DFT results

crystal	symmetry	observed	theory	remark	theoretical energy gap [eV]
NaScSe2	R-3m	-	hybrid DFT (HSE06)	-	2.17
Na4CO4	C2/c	-	DFT (r2SCAN)	-	3.78
LiBiO2 (lithium bismuth oxide)	P4/nmm, No. 129	-	r2SCAN+rVV10	-	1.28
cubic Laves phase LaRu2	-	band gap = 0 eV (Laves, a metal, no gap)	DFT (PBE)	-	0.00
CsCu3S2 (cesium copper sulfide)	P-3m1, No. 164	-	hybrid DFT (HSE06)	-	2.60
Cu3SBr	Fmm2, No. 42	-	hybrid DFT (HSE06)	-	1.58
Ho2O2Se	P-3m1, No. 164	-	hybrid DFT (HSE06)	4f levels left out	3.14
corundum-type Mg4Ta2O9	-	-	DD-r2SCANH with spin-orbit coupling	-	7.29